Task: estimate the PBEsol result for a Cu atom occupying a Pt lattice site (next to 2 Pt, 4 Si, 4 Ti and 2 Zr) in ZrTiPt2Si2 (space group Pmc21) (1 in 8).
Answer: density of states within about 0.4 eV of the Fermi level 0.427 states/eV per atom

Task: estimate the r²SCAN+SOC result for Pt2Ni5Al7 (space group P2/m).
Answer: density of states within about 0.4 eV of the Fermi level 0.389 states/eV per atom

Task: estimate the r²SCAN-L result for the neutral Ga vacancy in Hf6CuGa2 (space group P-62m) (27-atom cell).
Answer: density of states within about 0.4 eV of the Fermi level 0.935 states/eV per atom

Q: What does r²SCAN+SOC give for a P atom occupying a Se lattice site (site 3 of 5) in Ti3Se5 (space group P-1) (1 in 20)?
A: The density of states within about 0.4 eV of the Fermi level is 0.573 states/eV per atom.

Q: What does r²SCAN+SOC give for the neutral In vacancy (site 1 of 2) in Pd12AuIn3 (space group P4/mmm) (32-atom cell)?
A: The density of states within about 0.4 eV of the Fermi level is 0.854 states/eV per atom.

Q: What does BEEF-vdW give for Sr3Pt4Zn4 (space group C2/m)?
A: The density of states within about 0.4 eV of the Fermi level is 0.344 states/eV per atom.

Q: What does optB88-vdW give for ScHf3Al8 (space group Cm)?
A: The density of states within about 0.4 eV of the Fermi level is 0.365 states/eV per atom.

Q: What does HISS give for Au6Sn3Bi (space group Cmc21)?
A: The density of states within about 0.4 eV of the Fermi level is 0.271 states/eV per atom.

Task: estimate the r2SCAN result for a Nb atom occupying a Ta lattice site (14-fold site) in Zr2Ta3Ge4 (space group P21/c) (1 in 12).
Answer: density of states within about 0.4 eV of the Fermi level 0.352 states/eV per atom

Q: What does r2SCAN give for a Hf atom occupying an Y lattice site in YScPt (space group P31m) (1 in 9)?
A: The density of states within about 0.4 eV of the Fermi level is 0.879 states/eV per atom.

Q: What does r²SCAN+D3(BJ) give for neutral antisite Sn on the Ta sublattice in TaSnSSe3 (space group P3m1) (24-atom cell)?
A: The density of states within about 0.4 eV of the Fermi level is 0.213 states/eV per atom.

Q: What does MS-PBEl give for a Bi atom occupying a Se lattice site (site 2 of 5) in Ti2Sn3Se10 (space group P-1) (1 in 20)?
A: The density of states within about 0.4 eV of the Fermi level is 0.239 states/eV per atom.